We ran DFT (r2SCAN) on a (001) slab of TiMnO4 (P2/c) (4.9 Å film) (remark: not the ground state) and found that its ionization potential is 7.0 eV. We ran PET-OMat-S (machine-learned potential) on the point defect Co_Pd in PdTe2 (P-3m1) (1 in 9) and found that its substitution energy E_sub is 0.4 eV. When a (001) slab of MgRh2Si (Cmcm) (7.0 Å film) is calculated with DFT (PBEsol), the N(E) within ~0.2 eV of EF is 0.454 states/eV per atom. We ran DFT (r2SCAN) on a (100) slab of CaPt2AlSi (P4/nmm) (12.4 Å film) and found that its mean NN distance is 2.556 Å, its slab thickness between the outermost nuclei is 10.56 Å and its smallest interatomic separation is 2.346 Å. When β-SeO2 (Pmc21) is calculated with revM06, the calculated widest DOS gap near the Fermi level EF is 7.264 eV and the calculated highest occupied to lowest unoccupied eigenvalue gap is 7.264 eV. We ran HISS on the point defect Se_i^0 in Sc6PtSe2 (P-62m) (27-atom cell) and found that its N(E) within ~0.4 eV of EF is 0.501 states/eV per atom. When the point defect V_Pt^0 in Ru2PtGa3 (P4/mmm) (24-atom cell) is calculated with DFT (PBEsol), the N(E) within ~0.4 eV of EF is 0.540 states/eV per atom. We ran hybrid DFT (HSE06) on a (010) slab of TiTa2Mo (Immm) (9.2 Å film) and found that its electron work function is 4.8 eV. We ran DFT (PBEsol) on Sn2PbTeO4Br2 (Amm2) and found that its atomic volume is 19 Å3/atom. When the (001) surface of AlSn4 (Ccce) (13.2 Å film) is calculated with DFT (PBEsol) (remark: doubtful), the N(E) within ~0.2 eV of EF is 0.488 states/eV per atom. When a (110) slab of Pb5S3Se2 (C2/m) (8.0 Å film) is calculated with DFT (PBEsol), the CBM depth below vacuum is 3.8 eV. When As substituting for O (site 3 of 4) in Bi2GeO5 (Cm) (1 in 20) is calculated with hybrid DFT (HSE06), the substitution energy E_sub is 4.4 eV. When the (010) surface of CdGePAs (Cc) (8.2 Å film) is calculated with DFT (r2SCAN), the surface formation energy is 0.7 J/m². When the point defect C_N (next to 2 Mg and 4 Zr) in MgZr4N5 (I4/m) (1 in 15) is calculated with BEEF-vdW, the N(E) within ~0.4 eV of EF is 0.234 states/eV per atom. When a 2D slab of ScClI2 (C2/m) (1 layer) is calculated with GLLB-SC, the calculated direct gap Eg,dir is 4.099 eV. When the point defect V_S^0 (site 1 of 2) in Cd4SSe3 (P3m1) (48-atom cell) is calculated with DFT (PBEsol), the calculated widest DOS gap near the Fermi level EF is 0.790 eV and the calculated highest occupied to lowest unoccupied eigenvalue gap is 0.790 eV. We ran r2SCAN+SOC on a (100) slab of HfZrAs2S2 (Imm2) (5.3 Å film) (remark: doubtful) and found that its N(E) within ~0.2 eV of EF is 0.395 states/eV per atom. We ran DFT (r2SCAN) on a (110) slab of PtIn5 (I4/mcm) (10.5 Å film) and found that its mean NN distance is 2.826 Å, its slab thickness between the outermost nuclei is 9.331 Å and its smallest interatomic separation is 2.747 Å. When a (010) slab of PtSeTe (P21/m) (3.9 Å film) is calculated with LDA+SOC, the electron work function is 4.5 eV. We ran r2SCAN+D4 on the point defect V_Hg^0 (site 3 of 3) in Hg3Zn5S5Se3 (P3m1) (48-atom cell) (remark: doubtful) and found that its total magnetization of the cell is 0.216 μ_B and its maximum spin magnetic moment on a single atom is 0.050 μ_B. We ran DFT (PBEsol) on Ru substituting for Rh (site 1 of 3) in Sr2LaRh4Sb3 (C222) (1 in 12) and found that its N(E) within ~0.4 eV of EF is 0.633 states/eV per atom. We ran DFT (r2SCAN) on the point defect Cs_i^0 in Cs2PdCuCl6 (I4/mmm) (30-atom cell) and found that its largest displacement magnitude among host-lattice atoms is 0.656 Å. We ran DFT (PBEsol) on a (10-10) slab of Li2NbF6 (P-31m) (17.1 Å film) and found that its N(E) within ~0.2 eV of EF is 1.540 states/eV per atom. We ran rVV10 on the point defect Br_Se (6-fold site) in As8Se3 (R-3m) (1 in 12) and found that its N(E) within ~0.4 eV of EF is 0.216 states/eV per atom.